Computed values

BiY₃O₃ (space group C2/m, monoclinic) by HSE => calculated band gap 0.71 eV
Rb5Nb3OF18 (space group I4cm) by HSE => calculated band gap 6.16 eV
Pm₂LaCs₃S₆ (space group C2/m, monoclinic) by HSE (remark: 4f levels left out) => calculated band gap 3.11 eV
PdNaBr₄ (space group P2₁/c, monoclinic) by HSE => calculated band gap 1.50 eV
KCs₂Cl₃ (space group P3̄m1, trigonal) by r²SCAN+rVV10 => calculated band gap 5.47 eV
(NH₄)₂Mg₃(SO₄)₃(OH)₂·2H₂O (space group Cmc2₁, orthorhombic) by HSE => calculated band gap 7.23 eV
PtCu₂Br₆ (space group R3̄, rhombohedral) by HSE => calculated band gap 1.62 eV
Ta₃NpLi₄N₈ (space group R3̄m, rhombohedral) by HSE => calculated band gap 0.95 eV